According to DFT (LDA), Hf4PdIn (P2/m, monoclinic) has a near-Fermi-level density of states (DOS, window half-width ≈ 0.4 eV) of 0.802 states/eV per atom. At the TASK level, MgZnLa4N4 (Cmmm, orthorhombic) shows a near-Fermi-level density of states (DOS, window half-width ≈ 0.4 eV) of 0.282 states/eV per atom. According to DFT-HSE06, TaCu3 (P4/mmm, tetragonal) (constrained to the FeCu3 lattice) has a near-Fermi-level density of states (DOS, window half-width ≈ 0.4 eV) of 0.816 states/eV per atom and a highest phonon frequency at q = 0 for the cell used in the calculation of 213.4 1/cm. At the BEEF-vdW level, Al6AsP2Sb3 (C2/m, monoclinic) shows a near-Fermi-level density of states (DOS, window half-width ≈ 0.4 eV) of 0.373 states/eV per atom. According to BLYP, AgInAl3 (I4mm, tetragonal) (remark: doubtful) has a near-Fermi-level density of states (DOS, window half-width ≈ 0.4 eV) of 0.293 states/eV per atom. At the DFT-r2SCAN level, Sn7Ge4Si (P3m1, trigonal) (under biaxial strain of +1.6% in the (0001) plane) shows a near-Fermi-level density of states (DOS, window half-width ≈ 0.4 eV) of 0.094 states/eV per atom, a strain energy per atom of 5.087 meV per atom and an average in-plane stress (tensile positive) of 1.670 GPa. According to DFT-r2SCAN, V3W2 (Fmmm, orthorhombic) has a near-Fermi-level density of states (DOS, window half-width ≈ 0.4 eV) of 1.026 states/eV per atom. At the OFR2 level, Ni3PtSi8 (Pm-3m, cubic) shows a near-Fermi-level density of states (DOS, window half-width ≈ 0.4 eV) of 0.270 states/eV per atom and a ΔH_mix relative to NiSi2 (Fm-3m) and PtSi2 (Fm-3m) of 19.70 meV per atom.